Simulation summary

Crystal  Space group  System  Method  Result
titanium disulphide  -  2D form  GGA-PBE  mean nearest-neighbor separation 2.429 Å; vertical distance between the top and bottom atoms 2.837 Å; cell parameter a 3.415 Å; average distance from the Ti site to its 6 nearest neighbors 2.429 Å
Sn3Ge4C  P3m1  -2.25% biaxial strain in the (10-10) plane, other dimensions held  GGA-PBE  mean nearest-neighbor separation 2.382 Å; shortest center-to-vertex distance in the Ge coordination polyhedron 2.018 Å; largest Ge–ligand distance in the first coordination shell 2.637 Å
Ti4Ni4GeSi3  Pm  +6.75% [010]/[001] shear strain  GGA-PBEsol  mean nearest-neighbor separation 2.350 Å; shortest center-to-vertex distance in the Ni coordination polyhedron 2.235 Å; largest Ni–ligand distance in the first coordination shell 3.004 Å
BaCaSn2O6  P4/mmm  -2.4% biaxial strain in the (001) plane, other dimensions held  LDA  mean nearest-neighbor separation 2.141 Å; shortest center-to-vertex distance in the O coordination polyhedron 1.972 Å; largest O–ligand distance in the first coordination shell 2.052 Å
Ge2SbGaTe5  P3m1  +1.5% biaxial (0001) strain at constant perpendicular cell length  rev-vdW-DF2  mean nearest-neighbor separation 2.949 Å; shortest center-to-vertex distance in the Ga coordination polyhedron 2.803 Å; largest Ga–ligand distance in the first coordination shell 3.133 Å
HfZrTa2O8  P-4m2  on the lattice of HfZrTi2O8  GGA-PBE  mean nearest-neighbor separation 2.039 Å; average distance from the Ta site to its 4 nearest neighbors 2.024 Å
InGaAlP3  P3m1  +3% [0001]/[11-20] shear strain  GGA-PBE  mean nearest-neighbor separation 2.405 Å; shortest center-to-vertex distance in the In coordination polyhedron 2.500 Å; largest In–ligand distance in the first coordination shell 2.578 Å
Mo2SeS3  -  2D form, in-plane ε_xx = ε_yy = -0.8%  GGA-PBE  mean nearest-neighbor separation 2.426 Å; vertical distance between the top and bottom atoms 3.479 Å; shortest center-to-vertex distance in the Se coordination polyhedron 2.538 Å; largest Se–ligand distance in the first coordination shell 2.540 Å
SnSiGe8C2  Cm  +1.6% biaxial (010) strain at constant perpendicular cell length  GGA-PBEsol  mean nearest-neighbor separation 2.228 Å; shortest center-to-vertex distance in the Si coordination polyhedron 1.903 Å; largest Si–ligand distance in the first coordination shell 1.903 Å
ScAlBN3  P3m1  in the GaAlBN3 lattice  GGA-PBE  mean nearest-neighbor separation 1.735 Å; average distance from the Sc site to its 4 nearest neighbors 1.974 Å
CdHgSe2  P3m1  +1% biaxial (0001) strain at constant perpendicular cell length  r²SCAN  mean nearest-neighbor separation 2.685 Å; shortest center-to-vertex distance in the Se coordination polyhedron 2.678 Å; largest Se–ligand distance in the first coordination shell 2.702 Å
Pb4GeSeTe4  R3m  +1.6% biaxial (0001) strain at constant perpendicular cell length  GGA-PBEsol  mean nearest-neighbor separation 3.095 Å; shortest center-to-vertex distance in the Se coordination polyhedron 3.011 Å; largest Se–ligand distance in the first coordination shell 3.019 Å
La2ReO5  I4/m  uniaxially strained by -1.5% along [110], zero transverse strain  GGA-PBEsol  mean nearest-neighbor separation 2.096 Å; shortest center-to-vertex distance in the O coordination polyhedron 1.924 Å; largest O–ligand distance in the first coordination shell 2.386 Å
Li3Fe3PdO8  R-3m  +1.6% biaxial (0001) strain at constant perpendicular cell length  r²SCAN  mean nearest-neighbor separation 2.059 Å; shortest center-to-vertex distance in the Li coordination polyhedron 2.180 Å; largest Li–ligand distance in the first coordination shell 2.185 Å
TiW  Pm-3m  +1% biaxial (001) strain at constant perpendicular cell length  GGA-PBEsol  mean nearest-neighbor separation 2.738 Å; shortest center-to-vertex distance in the W coordination polyhedron 2.738 Å; largest W–ligand distance in the first coordination shell 2.738 Å
HfMoTe4  -  sheet  GGA-PBEsol  mean nearest-neighbor separation 2.761 Å; vertical distance between the top and bottom atoms 3.868 Å; cell parameter a 3.632 Å; cell parameter along the b axis 6.244 Å; average distance from the Hf site to its 6 nearest neighbors 2.847 Å
HfTi3O8  Cmmm  +1% biaxial (001) strain at constant perpendicular cell length  GGA-PBEsol  mean nearest-neighbor separation 1.964 Å; shortest center-to-vertex distance in the Ti coordination polyhedron 1.943 Å; largest Ti–ligand distance in the first coordination shell 2.040 Å
MnNiAg2  P4/mmm  in the MnNiZn2 lattice  LDA  mean nearest-neighbor separation 2.476 Å; average distance from the Ag site to its 12 nearest neighbors 2.542 Å
WVS4  -  2D form, in-plane ε_xx = ε_yy = -3%  GGA-PBE  mean nearest-neighbor separation 2.352 Å; vertical distance between the top and bottom atoms 3.114 Å; shortest center-to-vertex distance in the V coordination polyhedron 2.335 Å; largest V–ligand distance in the first coordination shell 2.367 Å
ZrMoN2  P-6m2  +3% [1-100]/[11-20] shear strain  GGA-PBEsol  mean nearest-neighbor separation 2.166 Å; shortest center-to-vertex distance in the Mo coordination polyhedron 2.128 Å; largest Mo–ligand distance in the first coordination shell 2.156 Å
diiron trisulfide  R-3c  uniaxially strained by +3% along [0001], zero transverse strain  GGA-PBEsol  mean nearest-neighbor separation 2.235 Å; shortest center-to-vertex distance in the S coordination polyhedron 2.235 Å; largest S–ligand distance in the first coordination shell 2.244 Å
Hf2GeSiO8  I-4m2  +4.5% [110]/[001] shear strain  GGA-PBEsol  mean nearest-neighbor separation 1.757 Å; shortest center-to-vertex distance in the Hf coordination polyhedron 2.078 Å; largest Hf–ligand distance in the first coordination shell 2.335 Å
Sr2HfTiO6  Pmm2  uniaxially strained by +2.25% along [100], zero transverse strain  GGA-PBEsol  mean nearest-neighbor separation 2.095 Å; shortest center-to-vertex distance in the Ti coordination polyhedron 1.830 Å; largest Ti–ligand distance in the first coordination shell 2.228 Å
In3Ga5N4As4  P3m1  uniaxially strained by +1.5% along [1-100], zero transverse strain  GGA-PBE  mean nearest-neighbor separation 2.237 Å; shortest center-to-vertex distance in the In coordination polyhedron 2.174 Å; largest In–ligand distance in the first coordination shell 2.628 Å